Calculated properties

At the DFT (PBEsol) level, the (11-20) surface of PtCu2 (P-3m1) (6.7 Å film) shows a theoretical bandgap energy of 0.00 eV.
At the HSE06 hybrid DFT level, the (1 0 0) face of SnSrLi2Se4 (I-42m, #121) (film thickness 7.0 Å) shows an ionisation energy of 6.90 eV.
According to PET-OMat-S (machine-learned potential), IrTa3 (Pm-3n, #223) has an atomic volume of 17.3 Å³/atom.
At the HSE06 hybrid DFT level, a neutral germanium vacancy defect in ordered Sn0.5Ge0.25Si0.25 (P6_3mc, #186) (32-atom supercell, elemental reference states) (remark: doubtful: it includes the strain energy of another functional's geometry) shows a formation energy of 0.70 eV.
At the BEEF-vdW level, the (1 0 0) face of BiPt2Y2 (P4/mbm, #127) (film thickness 7.9 Å) shows a vacuum work function of 3.69 eV.
At the rev-vdW-DF2 level, a free-standing 2D crystal of ordered W0.2Mo0.8SSe (Cm, #8) (1L) shows a formation energy per atom of -0.77 eV per atom.
At the DFT (PBEsol) level, a neutral nickel vacancy defect in Cu3Ni3S8 (R-3m, #166) (28-atom supercell, elemental reference states) shows a formation energy of 2.89 eV.
At the DFT (PBEsol) level, Sn3NiIr7Ge (Cm, #8) shows an atomic volume of 15.3 Å³/atom.
At the r2SCAN meta-GGA level, the (1 1 0) face of CuRh4Hf5 (P4/mmm, #123) (film thickness 9.2 Å) shows a mean NN distance of 2.706 Å, a vertical distance between the film's topmost and bottommost nuclei of 7.050 Å and a shortest interatomic distance of 2.621 Å.
According to HSE06+D3(BJ), a mercury dopant on a gallium site in β-GaS (P6_3/mmc, #194) (on 1 of 16 sublattice sites) has a theoretical maximum bandgap in the neighbourhood of the Fermi energy of 1.824 eV and a theoretical ε(lowest unoccupied) − ε(highest occupied) of 0.000 eV. Experimentally, undoped GaS (P63/mmc) has a band gap of 2.5 eV.
According to r2SCAN+D3(BJ), neutral gold on the magnesium site in AuMgF5 (P-1, #2) (28-site supercell) has a theoretical maximum bandgap in the neighbourhood of the Fermi energy of 0.962 eV and a theoretical ε(lowest unoccupied) − ε(highest occupied) of 0.962 eV.
At the SevenNet-l3i5 (machine-learned potential) level, HfRuFeGa (F-43m) shows a polycrystalline P-wave velocity of 4.039 km/s, a transverse wave speed cT in a polycrystalline solid of 1.675 km/s and an elastic Debye temperature θD of 230.4 K.